- laitakarite (Bi4Se3), vanadium on the Bi site (3-fold site), 1 out of 16: rVV10 (remark: doubtful: the moment doesn't fit the electron count, so bands are partly filled on this k-mesh) total spin magnetic moment of the cell 2.296 μ_B, largest single-site spin moment (m_max) 2.287 μ_B
- tetragonal NaMgSb (P4/nmm), Sc_Mg center, 1 out of 8: PBEsol (remark: doubtful) total spin magnetic moment of the cell 0.256 μ_B, largest single-site spin moment (m_max) 0.057 μ_B
- tetragonal Al4CN2O (I-42m), V_N⁰ center, cell size N_atoms = 40: r2SCAN total spin magnetic moment of the cell 1 μ_B, largest single-site spin moment (m_max) 0.022 μ_B
- monoclinic InBiO4 (P2/c), Zn_In center, 1 out of 4: LDA (remark: doubtful: a missing or small moment may come from starting with too little spin, or none) total spin magnetic moment of the cell 0.000 μ_B, largest single-site spin moment (m_max) 0.000 μ_B
- orthorhombic Ag3PSe4 (Pmn21), Cr_Ag center (site 2 of 2), 1 out of 12: PBEsol+SOC total spin magnetic moment of the cell 4.923 μ_B, largest single-site spin moment (m_max) 3.801 μ_B, highest atom-resolved orbital moment mL in absolute value 0.010 μ_B
- monoclinic VSnPt2Se8 (P2/m), Pb_Sn center, 1 out of 4: HSE12s (remark: doubtful: the cells may differ in a second way, such as a distortion that only some of them made, so their differences needn't come from the stated change) total spin magnetic moment of the cell 6.359 μ_B, largest single-site spin moment (m_max) 1.839 μ_B
- triclinic HFeO2 (P1), V_O⁰ center (site 4 of 4), cell size N_atoms = 32: optB88-vdW total spin magnetic moment of the cell 0.000 μ_B, largest single-site spin moment (m_max) 3.644 μ_B
- Ga4AlSb5 (Cm), neutral Ga vacancy (site 2 of 4), 30-atom cell: r2SCAN+rVV10 total spin magnetic moment of the cell 1 μ_B, largest single-site spin moment (m_max) 0.120 μ_B
- monoclinic Ge5Si3 (Pm), Mn_Si center (site 2 of 3), 1 out of 24: HSE06 (remark: doubtful) total spin magnetic moment of the cell 3 μ_B
- tetragonal Li2HgBr4 (P-42m), V_Br⁰ center, cell size N_atoms = 28: optB88-vdW total spin magnetic moment of the cell 0.982 μ_B, largest single-site spin moment (m_max) 0.281 μ_B
- CaTi2O4-type MgAl2O4, Fe_Mg center, 1 out of 6: PBEsol+U total spin magnetic moment of the cell 4 μ_B, largest single-site spin moment (m_max) 3.743 μ_B
- rhombohedral In2Ga5PAs6 (R3m), As_i⁰ center, cell size N_atoms = 42: r2SCAN+D3(BJ)-ATM (remark: doubtful) total spin magnetic moment of the cell 0.333 μ_B, largest single-site spin moment (m_max) 0.058 μ_B
- 4H-ZnS (P63mc), Sc substituting for Zn (site 2 of 2), 1 in 16: r2SCAN+rVV10 (remark: doubtful: the moment doesn't fit the electron count, so bands are partly filled on this k-mesh) total spin magnetic moment of the cell 0.889 μ_B, largest single-site spin moment (m_max) 0.476 μ_B
- monoclinic AgTl2CrCl6 (C2/m), Mg_Tl center, 1 out of 8: r2SCAN total spin magnetic moment of the cell 13 μ_B, largest single-site spin moment (m_max) 3.394 μ_B
- cubic Mg3CdSe4 (P-43m), Sb_Se center, 1 out of 16: r2SCAN-L total spin magnetic moment of the cell 0.999 μ_B, largest single-site spin moment (m_max) 0.250 μ_B
- rhombohedral In2Al3PAs4 (R3m), V_Al⁰ center (next to 3 As and 1 P), cell size N_atoms = 40: r2SCAN (remark: doubtful: the moment doesn't fit the electron count, so bands are partly filled on this k-mesh) total spin magnetic moment of the cell 1.216 μ_B, largest single-site spin moment (m_max) 0.413 μ_B
- trigonal LaYCN2O2 (P3m1), V_La⁰ center, cell size N_atoms = 28: TASK total spin magnetic moment of the cell 3 μ_B, largest single-site spin moment (m_max) 0.681 μ_B
- tetragonal In3GaN4 (P-4m2), V_In⁰ center (site 2 of 2), cell size N_atoms = 32: GAM total spin magnetic moment of the cell 3 μ_B, largest single-site spin moment (m_max) 0.508 μ_B
- tetragonal MgHgZn2Se4 (I-42m), Cu_Zn center, 1 out of 8: LDA (remark: doubtful) total spin magnetic moment of the cell 0.276 μ_B, largest single-site spin moment (m_max) 0.085 μ_B
- cubic TiMnPtAl (F-43m), Sc_Ti center, 1 out of 8: PBEsol (remark: doubtful: the moment doesn't fit the electron count, so bands are partly filled on this k-mesh) total spin magnetic moment of the cell 0.778 μ_B, largest single-site spin moment (m_max) 0.159 μ_B
- CsPdCl3 (Ibam), Ga substituting for Pd, 1 in 8: r2SCAN total spin magnetic moment of the cell 1 μ_B
- RbGdO2 (R-3m), S substituting for O, 1 in 14: r2SCAN total spin magnetic moment of the cell 49 μ_B, largest single-site spin moment (m_max) 6.924 μ_B
- monoclinic SrAl4O7 (C2/c), Hg_Al center (site 1 of 2), 1 out of 16: r2SCAN total spin magnetic moment of the cell 1 μ_B, largest single-site spin moment (m_max) 0.184 μ_B
- cubic CdO2 (Pa-3), neutral Li interstitial, 24-atom cell: TPSS total spin magnetic moment of the cell 1 μ_B, largest single-site spin moment (m_max) 0.410 μ_B
- tetragonal CrPd14Te (P4/mmm), V_Pd⁰ center (site 4 of 5), cell size N_atoms = 32: r2SCAN+rVV10 (remark: doubtful) total spin magnetic moment of the cell 5.228 μ_B
- monoclinic Mg5Zn3O8 (P2/m), V_Mg⁰ center (site 2 of 3), cell size N_atoms = 32: PBEsol (remark: doubtful: the moment doesn't fit the electron count, so bands are partly filled on this k-mesh) total spin magnetic moment of the cell 1.881 μ_B, largest single-site spin moment (m_max) 0.203 μ_B
- Cd5S3Te2 (Cm), Sb substituting for Te, 1 in 6: PBEsol (remark: doubtful: the moment doesn't fit the electron count, so bands are partly filled on this k-mesh) total spin magnetic moment of the cell 0.663 μ_B, largest single-site spin moment (m_max) 0.157 μ_B
- trigonal SrPtWO6 (P312), F_i⁰ center, cell size N_atoms = 27: PBEsol total spin magnetic moment of the cell 1 μ_B, largest single-site spin moment (m_max) 0.303 μ_B
- monoclinic AlNbO4, Cd_Nb center, doped with 25% cadmium: PBEsol total spin magnetic moment of the cell 3 μ_B, largest single-site spin moment (m_max) 0.918 μ_B
- YScO3 (Pnma), Fe substituting for Sc, 25% Fe: SCAN+rVV10 total spin magnetic moment of the cell 5 μ_B, largest single-site spin moment (m_max) 4.126 μ_B
- Y3NO3 (R-3m), C substituting for N, 1 in 4: PBEsol total spin magnetic moment of the cell 1 μ_B, largest single-site spin moment (m_max) 0.461 μ_B
- rhombohedral La4Ti3O12 (R-3), Bi_Ti center (site 2 of 2), 1 out of 6: PBEsol total spin magnetic moment of the cell 1 μ_B, largest single-site spin moment (m_max) 0.179 μ_B